Computed values

Calculations on ordered Sr0.5Ca0.5TiO3 [Fm-3m, no. 225] with PBE yield a formation energy of -3.09 eV atom⁻¹.
With PBE, we obtain for Hg2AsCl [R3m, no. 160] a formation energy of -0.18 eV atom⁻¹.
With MACE-MPA-0 (machine-learned potential), we obtain for SnHfSe4 [Imma, no. 74] a formation energy of -0.82 eV atom⁻¹.
With rVV10, we obtain for ordered Mo0.5W0.5Te2 [P-6m2, no. 187] a formation energy of -0.08 eV atom⁻¹.
Calculations on AgTi3 [Pm-3m, no. 221] with PBEsol yield a formation energy of 0.07 eV atom⁻¹.
Calculations on ReMoS4 [P-6m2, no. 187] with PBE (remark: doubtful: it includes the strain energy of another functional's geometry) yield a formation energy of -0.70 eV atom⁻¹.
Calculations on Cu5Li3 [P3m1, no. 156] with PET-OMat-S (machine-learned potential) yield a formation energy of 0.01 eV atom⁻¹.
Calculations on Ti5W3Si6Ge2 [Pmm2, no. 25] with LDA (remark: doubtful: it includes the strain energy of another functional's geometry) yield a formation energy of -0.38 eV atom⁻¹.
Calculations on CoPtSe2 [R-3m, no. 166] with PBE yield a formation energy of -0.08 eV atom⁻¹.
With PBEsol, we obtain for VCdO3 [P4mm, no. 99] a formation energy of -1.75 eV atom⁻¹.
Calculations on AlNi5Dy [Pnma, no. 62] with PBE yield a formation energy of -0.45 eV atom⁻¹.
Calculations on PbBaF2Br2 [R-3m, no. 166] with PBE yield a formation energy of -2.14 eV atom⁻¹.
With PBEsol, we obtain for ordered Si0.5Ge0.375Sn0.125 [P3m1, no. 156] a formation energy of 0.07 eV atom⁻¹.
Calculations on V2SrB2O7 [R32, no. 155] with PBE+U yield a formation energy of -2.79 eV atom⁻¹.
With WC, we obtain for MnZn2Ge2 [Imm2, no. 44] (remark: doubtful: it includes the strain energy of another functional's geometry) a formation energy of 0.21 eV atom⁻¹.
With PBE, we obtain for Nb2Zr4CN5 [Pm, no. 6] (remark: doubtful: it includes the strain energy of another functional's geometry) a formation energy of -1.38 eV atom⁻¹.
With SevenNet-0 (machine-learned potential), we obtain for CsNbSe3 [Pm-3m] a formation energy of -0.76 eV atom⁻¹.
Calculations on Nb5SiC6 [P31m, no. 157] with MACE-MPA-0 (machine-learned potential) yield a formation energy of -0.21 eV atom⁻¹.
With PBE, we obtain for In2GaNAs2 [P3m1] a formation energy of 0.15 eV atom⁻¹.
With PBEsol, we obtain for LiBiO3 [R-3c] a formation energy of -1.25 eV atom⁻¹.
Calculations on a two-dimensional (2D) nanosheet of Ta2PtS4Se2 with r²SCAN (remark: doubtful: it includes the strain energy of another functional's geometry) yield a formation energy of -0.90 eV atom⁻¹.
With r²SCAN, we obtain for a two-dimensional (2D) nanosheet of ordered W0.5Mo0.5S2 (remark: doubtful: it includes the strain energy of another functional's geometry) a formation energy of -0.78 eV atom⁻¹.
Calculations on TaLu2Ba [P-6m2, no. 187] with PBE (remark: doubtful: it includes the strain energy of another functional's geometry) yield a formation energy of 0.48 eV atom⁻¹.
With PBE+D3, we obtain for PbSiBi2 [R3m] (remark: doubtful: it includes the strain energy of another functional's geometry) a formation energy of 0.38 eV atom⁻¹.